First-principles data

formula & system & theory & remark & work function of the uncoated surface [eV] \\
\hline
bare NiAl(110) & ordered monolayer of the phosphonic acid C12H24F3O3P (R-PO(OH)2 → RPO3H* + ½ H2, R = 12,12,12-trifluorododecyl), 3.46 molecules per nm², 2 per cell & optB88-vdW on rev-vdW-DF2 geometries & not checked against measurements; noisy by about 0.05 eV & 4.90 \\
pristine Au(111) & ordered monolayer of the thiol C6H5F9S (R-SH → RS* + ½ H2, R = 1H,1H,2H,2H-perfluorohexyl), grafting density 3.43 molecules/nm², 1 per simulation cell & rev-vdW-DF2 & not checked against measurements; without the herringbone reconstruction & 5.47 \\
pristine Ir(111) & ordered monolayer of the alcohol C18H38O (R-OH → RO* + ½ H2, R = octadecyl), grafting density 5.24 molecules/nm², 1 per simulation cell & rev-vdW-DF2 & not checked against measurements & 5.79 \\
pristine W(110) & ordered monolayer of the carboxylic acid C7HF5O2 (R-COOH → RCOO* + ½ H2, R = pentafluorophenyl), grafting density 4.04 molecules/nm², 2 per simulation cell & optB88-vdW on rev-vdW-DF2 geometries & not checked against measurements; noisy by about 0.05 eV & 5.06 \\
pristine Ti(0001) & ordered monolayer of the thiol C12H26S (R-SH → RS* + ½ H2, R = dodecyl), grafting density 4.49 molecules/nm², 1 per simulation cell & optB88-vdW on rev-vdW-DF2 geometries & not checked against measurements; r2SCAN+rVV10's magnetism here may be an artefact; noisy by about 0.05 eV & 4.58 \\
pristine RuO2(110) & ordered monolayer of the amine C18H39N (R-NH2 → RNH2*, R = octadecyl), grafting density 5.1 molecules/nm², 2 per simulation cell & optB88-vdW on rev-vdW-DF2 geometries & not checked against measurements; r2SCAN+rVV10's magnetism here may be an artefact; noisy by about 0.05 eV & 5.75 \\
bare WC(0001), ending in W & ordered monolayer of the thiol C10H5F17S (R-SH → RS* + ½ H2, R = 1H,1H,2H,2H-perfluorodecyl), grafting density 2.28 molecules/nm², 1 per simulation cell & optB88-vdW on rev-vdW-DF2 geometries & not checked against measurements; noisy by about 0.05 eV & 5.07 \\
pristine Al(111) & ordered monolayer of the alcohol C12H26O (R-OH → RO* + ½ H2, R = dodecyl), grafting density 4.84 molecules/nm², 1 per simulation cell & optB88-vdW on rev-vdW-DF2 geometries & not checked against measurements; noisy by about 0.05 eV & 4.26 \\
bare Ru(0001) & ordered monolayer of the phosphonic acid C18H39O3P (R-PO(OH)2 → RPO3* + H2, R = octadecyl), 3.17 molecules per nm², 1 per cell & optB88-vdW on rev-vdW-DF2 geometries & not checked against measurements; noisy by about 0.05 eV & 5.32 \\
bare Rh(111) & ordered monolayer of the alkyne C20H38 (R-C≡CH → RCC* + ½ H2, R = octadecyl), 5.36 molecules per nm², 1 per cell & optB88-vdW on rev-vdW-DF2 geometries & not checked against measurements; noisy by about 0.05 eV & 5.46 \\
bare Pt(111) & ordered monolayer of the phosphonic acid C11H25O3P (R-PO(OH)2 → RPO3H* + ½ H2, R = undecyl), 4.28 molecules per nm², 2 per cell & optB88-vdW on rev-vdW-DF2 geometries & not checked against measurements; noisy by about 0.05 eV & 6.00 \\
pristine Cu(110) & ordered monolayer of the amine C18H39N (R-NH2 → RNH2*, R = octadecyl), grafting density 3.72 molecules/nm², 1 per simulation cell & r2SCAN+rVV10 on rev-vdW-DF2 geometries & not checked against measurements & 4.55 \\
pristine Ta(110) & ordered monolayer of the carboxylic acid C7H6O2 (R-COOH → RCOO* + ½ H2, R = phenyl), grafting density 5.21 molecules/nm², 2 per simulation cell & rev-vdW-DF2 & not checked against measurements & 5.01 \\
pristine Ag(111) & ordered monolayer of the amine C8H19N (R-NH2 → RNH2*, R = octyl), grafting density 5.56 molecules/nm², 2 per simulation cell & rev-vdW-DF2 & not checked against measurements & 4.77 \\
pristine Re(0001) & ordered monolayer of the thiol C6H6S (R-SH → RS* + ½ H2, R = phenyl), grafting density 3.81 molecules/nm², 2 per simulation cell & r2SCAN+rVV10 on rev-vdW-DF2 geometries & not checked against measurements & 5.18 \\